{"compound": "La₃FeO", "space_group": "Pm-3m, No. 221", "method": "PBEsol+SOC", "DOS within ~0.4 eV of E_F [states/eV per atom]": 1.320, "maximum atom-resolved spin moment [Bohr magnetons]": 2.913, "magnitude of the largest atomic orbital magnetic moment [Bohr magnetons]": 0.104}
{"compound": "Ca₆MgCd₃In₂", "space_group": "I4mm, No. 107", "system": "constrained to the Ca₆MgCd₃Al₂ lattice", "method": "HSE03", "DOS within ~0.4 eV of E_F [states/eV per atom]": 0.506}
{"compound": "Ba₂Zr₂AsP", "space_group": "Imma, No. 74", "method": "DFT-HSE06", "DOS within ~0.4 eV of E_F [states/eV per atom]": 0.583}
{"compound": "Gd3InO", "space_group": "P-4m2", "method": "DFT-PBEsol", "remark": "doubtful", "DOS within ~0.4 eV of E_F [states/eV per atom]": 1.347}
{"compound": "Zr3Te2S2Se2", "space_group": "Cm", "method": "vdW-DF-cx", "DOS within ~0.4 eV of E_F [states/eV per atom]": 0.236}
{"compound": "Sc₂Zr₂FeRuCo₂", "space_group": "I4mm, No. 107", "method": "DFT-PBEsol", "DOS within ~0.4 eV of E_F [states/eV per atom]": 0.527, "isotropic shear modulus μ (Hill approximation) [GPa]": 67.64, "Hill-averaged Young's modulus [GPa]": 177.0, "maximum zone-centre vibrational frequency of the computational cell [cm-1]": 307.1, "ΔE_mix vs. P4mm ScZrRuCo and P4mm ScZrFeCo [meV per atom]": 6.065, "Poisson's ratio (Voigt–Reuss–Hill average)": 0.308}
{"compound": "SrMgAuSiGe", "space_group": "C222₁, No. 20", "method": "optPBE-vdW", "DOS within ~0.4 eV of E_F [states/eV per atom]": 0.246, "ΔE_mix vs. I-4m2 SrMgAuSi₂ and I-4m2 SrMgAuGe₂ [meV per atom]": 0.424}
{"compound": "LuCo₂Ge₂", "space_group": "Fmmm, No. 69", "method": "MS-PBEl", "DOS within ~0.4 eV of E_F [states/eV per atom]": 0.493}
{"compound": "HfTi₂Fe₆Sn₃", "space_group": "Immm, No. 71", "method": "DFT-PBEsol", "DOS within ~0.4 eV of E_F [states/eV per atom]": 0.525, "isotropic shear modulus μ (Hill approximation) [GPa]": 117.1, "Hill-averaged Young's modulus [GPa]": 294.6, "maximum zone-centre vibrational frequency of the computational cell [cm-1]": 285.0, "ΔE_mix vs. Fm-3m TiFe₂Sn and Fm-3m HfFe₂Sn [meV per atom]": 7.377, "Poisson's ratio (Voigt–Reuss–Hill average)": 0.258}
{"compound": "In2PAs", "space_group": "C2/m", "method": "DFT-PBEsol", "DOS within ~0.4 eV of E_F [states/eV per atom]": 0.473, "maximum zone-centre vibrational frequency of the computational cell [cm-1]": 237.1}
{"compound": "Ti2NiAl9", "space_group": "P-1", "method": "BEEF-vdW", "DOS within ~0.4 eV of E_F [states/eV per atom]": 0.490}
{"compound": "Zr₆Ta₃Ir₂Rh", "space_group": "Cmmm, No. 65", "system": "under biaxial strain of +0.75% in the (100) plane", "method": "DFT-r2SCAN", "DOS within ~0.4 eV of E_F [states/eV per atom]": 0.834, "ΔE vs. the undeformed cell [meV per atom]": 1.529, "avg. in-plane stress (+ = tension) [GPa]": 1.730}
{"compound": "CrIr₂", "space_group": "C2/m, No. 12", "method": "DFT (LDA)", "DOS within ~0.4 eV of E_F [states/eV per atom]": 1.032, "maximum atom-resolved spin moment [Bohr magnetons]": 0.487}
{"compound": "Mn₃FeAu₂C₂", "space_group": "Pm, No. 6", "method": "r2SCAN+rVV10", "DOS within ~0.4 eV of E_F [states/eV per atom]": 0.394, "spin polarisation in the vicinity of the Fermi level [%]": -45.75, "maximum atom-resolved spin moment [Bohr magnetons]": 2.857}
{"compound": "Hf₆W₃Pd₂Au", "space_group": "Cmmm, No. 65", "method": "r2SCAN+D3(BJ)", "DOS within ~0.4 eV of E_F [states/eV per atom]": 0.682, "ΔE_mix vs. P4/mmm Hf₂WPd and P4/mmm Hf₂WAu [meV per atom]": 4.198}
{"compound": "WNi₃Zn₂", "space_group": "P4/mmm, No. 123", "method": "DFT (LDA)", "DOS within ~0.4 eV of E_F [states/eV per atom]": 0.538}
{"compound": "Al₄N₂PAs", "space_group": "Cm, No. 8", "method": "DFT-r2SCAN", "DOS within ~0.4 eV of E_F [states/eV per atom]": 0.071, "maximum zone-centre vibrational frequency of the computational cell [cm-1]": 662.0}
{"compound": "Sc4TiVCo6", "space_group": "C2/m", "method": "r2SCAN+rVV10", "remark": "doubtful", "DOS within ~0.4 eV of E_F [states/eV per atom]": 0.423, "spin polarisation in the vicinity of the Fermi level [%]": 49.64, "maximum atom-resolved spin moment [Bohr magnetons]": 1.295}
{"compound": "BaCaPd₄Zn₄", "space_group": "Cmmm, No. 65", "method": "DFT-r2SCAN", "DOS within ~0.4 eV of E_F [states/eV per atom]": 0.354, "isotropic shear modulus μ (Hill approximation) [GPa]": 19.54, "Hill-averaged Young's modulus [GPa]": 54.04, "maximum zone-centre vibrational frequency of the computational cell [cm-1]": 198.9, "ΔE_mix vs. I4/mmm CaPd₂Zn₂ and I4/mmm BaPd₂Zn₂ [meV per atom]": 15.56, "Poisson's ratio (Voigt–Reuss–Hill average)": 0.383}
{"compound": "HfZrV2Ge2", "space_group": "P4mm", "method": "HSE12", "DOS within ~0.4 eV of E_F [states/eV per atom]": 0.297, "ΔE_mix vs. P4/nmm HfVGe and P4/nmm ZrVGe [meV per atom]": -0.006}
{"compound": "HfTi₅C₆", "space_group": "P-3m1, No. 164", "method": "SCAN", "DOS within ~0.4 eV of E_F [states/eV per atom]": 0.138}
{"compound": "V₂Pt₃Zn", "space_group": "P4/mmm, No. 123", "method": "DFT-PBEsol", "DOS within ~0.4 eV of E_F [states/eV per atom]": 0.661}
{"compound": "SrCaIr₄Ge₄", "space_group": "Cmmm, No. 65", "method": "DFT-PBEsol", "DOS within ~0.4 eV of E_F [states/eV per atom]": 0.300, "isotropic shear modulus μ (Hill approximation) [GPa]": 74.02, "Hill-averaged Young's modulus [GPa]": 185.0, "maximum zone-centre vibrational frequency of the computational cell [cm-1]": 269.3, "ΔE_mix vs. I4/mmm SrIr₂Ge₂ and I4/mmm CaIr₂Ge₂ [meV per atom]": 2.669, "Poisson's ratio (Voigt–Reuss–Hill average)": 0.250}
{"compound": "W₂OF₈", "space_group": "C2/m, No. 12", "system": "(001) in-plane biaxial strain of +3.6%, no out-of-plane cell relaxation", "method": "rVV10", "DOS within ~0.4 eV of E_F [states/eV per atom]": 0.491, "ΔE vs. the undeformed cell [meV per atom]": 2.898, "avg. in-plane stress (+ = tension) [GPa]": 0.711}